Computed values

Calculations on the (010) surface of FePd3Cu (Cmcm) (8.9 Å film) with HSE06 hybrid DFT (remark: doubtful: it includes the strain energy of another functional's geometry) yield an E_surf of 1.29 J m⁻².
Calculations on a (010)-oriented ordered In₀.₅Al₀.₅P₀.₅Sb₀.₅ surface (#11) (film 9.9 angstroms in thickness) with HSE06 hybrid DFT (remark: doubtful: it includes the strain energy of another functional's geometry) yield an E_surf of 0.35 J m⁻².
Calculations on a (100)-oriented CsCaMnCl₆ surface (#5) (film 10.4 angstroms in thickness) with PET-OMat-S (machine-learned potential) yield an E_surf of 0.11 J m⁻².
Calculations on a (112̄0)-oriented ScPdGa surface (#187) (film 10.9 angstroms in thickness) with r2SCAN meta-GGA yield an E_surf of 1.65 J m⁻².
Calculations on a (100)-oriented RhAu₄ surface (#87) (film 9.5 angstroms in thickness) with HSE06 hybrid DFT (remark: doubtful: it includes the strain energy of another functional's geometry) yield an E_surf of 1.46 J m⁻².
Calculations on the (001) surface of Na3Ca2BiO6 (Fddd) (10.0 Å film) with DFT (PBEsol) yield an E_surf of 0.96 J m⁻².
With HISS, we obtain for a (010)-oriented ordered ZnSe₀.₅Te₀.₅ surface (#8) (film 10.4 angstroms in thickness) (remark: doubtful: it includes the strain energy of another functional's geometry) an E_surf of 0.34 J m⁻².
Calculations on a (001)-oriented NiPt surface (#141) (film 9.5 angstroms in thickness) with DFT (PBEsol) yield an E_surf of 2.44 J m⁻².
Calculations on a (110)-oriented CaSiN₂ surface (#122) (film 7.4 angstroms in thickness) with PET-OMat-S (machine-learned potential) yield an E_surf of 1.37 J m⁻².
With r2SCAN meta-GGA, we obtain for a (112̄0)-oriented ordered Ga₀.₈Al₀.₂P surface (#160) (film 7.7 angstroms in thickness) an E_surf of 0.93 J m⁻².
With SevenNet-l3i5 (machine-learned potential), we obtain for a (110)-oriented La₃NPSb surface (#11) (film 11.5 angstroms in thickness) an E_surf of 0.75 J m⁻².
With DFT-LDA, we obtain for a (100)-oriented NaLi₂AgI₄ surface (#121) (film 16.5 angstroms in thickness) (remark: doubtful: it includes the strain energy of another functional's geometry) an E_surf of 0.41 J m⁻².
With r2SCAN+D3(BJ)-ATM+SOC, we obtain for a (100)-oriented Au₂Cu₂SnSb surface (#107) (film 6.2 angstroms in thickness) an E_surf of 1.00 J m⁻².
With PET-OMat-S (machine-learned potential), we obtain for a (110)-oriented Mn₃Fe₃Ni₄ surface (#123) (film 3.5 angstroms in thickness) an E_surf of 2.22 J m⁻².
Calculations on a (100)-oriented Cs₂SnCl₂At₂ surface (#139) (film 13.9 angstroms in thickness) with DFT (PBEsol) yield an E_surf of 0.15 J m⁻².
Calculations on a (100)-oriented CaMnNiP₂ surface (#119) (film 5.7 angstroms in thickness) with DFT (PBEsol) yield an E_surf of 1.65 J m⁻².